Calculated properties

- tetragonal NaMnSb (P4/nmm, No. 129): r²SCAN+rVV10 mean electron effective mass 1.17 electron masses
- Mg2Cu3Si (P63/mmc): DFT (r2SCAN) volume 14.0 Å³ per atom
- o'-P2O5 (Pnma): r²SCAN, of the electrons alone, at long wavelengths refractive index 1.605, birefringence 0.027 [lab value: refractive index = 1.529 (orthorhombic, form of density 3.05 g/cm3); P2O5 (tetragonal): size of the birefringence = 0.025]
- LiNbO3-type MgSnO3: r²SCAN+rVV10 density 5.75 g/cm³, energy above competing phases 0 meV/atom, cohesive energy 5.15 eV/atom
- orthorhombic K3Be2(N3)N2 (Aea2, No. 41): DFT (r2SCAN) electronic permittivity 3.42, lowest optical vibration 75 cm⁻¹, highest vibration at Γ, with the longitudinal shift 2149 cm⁻¹, polar coupling factor 1/ε∞ − 1/ε0 0.143
- tetragonal CaRh2Si2 (I4/mmm, No. 139): phonons alone in r²SCAN, at 300 K mean free path of electrons at 300 K in r2SCAN 15.7 nm
- orthorhombic Ti6NiSbH (Pmm2, No. 25): DFT (r2SCAN) density 5.87 g/cm³, energy above competing phases 69 meV/atom, cohesive energy 4.50 eV/atom, states at Fermi level 0.73 per eV per atom
- Li2TlGaS4 (I-4): DFT (r2SCAN) formation energy -0.98 eV per atom
- monoclinic Ni4P11 (Cm, No. 8): DFT (r2SCAN) density 4.16 g/cm³, energy above competing phases 99 meV/atom, cohesive energy 3.98 eV/atom, states at Fermi level 0.36 per eV per atom
- orthorhombic MoMn2B4 (Immm, No. 71): DFT-PBEsol mean spin polarisation of a current that phonons alone scatter 33 %, largest spin polarisation along any direction of a current that phonons alone scatter 46 %, size of the mean spin polarisation of a current that phonons alone scatter 33 %, phonon-limited resistivity at 300 K along the best direction 11.41 μΩ cm
- orthorhombic Cs3LiAg2Te3 (Cmcm, No. 63): r²SCAN, of the electrons alone, at long wavelengths birefringence 0.382, refractive index 2.255
- ReAsO6 (R-3): hybrid DFT (HSE06) calculated band gap 2.89 eV
- orthorhombic SrPbO3 (Cmcm, No. 63): DFT (r2SCAN) net magnetic moment 0.00 μB per atom
- rhombohedral BiBrF2 (R3m, No. 160): vdW-DF-cx density 7.03 g/cm³
- monoclinic ThTiCl8 (C2, No. 5): hybrid DFT (HSE06) calculated band gap 3.55 eV
- cubic CsPbF3: r²SCAN+rVV10 density 5.96 g/cm³, energy above competing phases 22 meV/atom, cohesive energy 4.03 eV/atom [lab value: density = 6 g/cm³]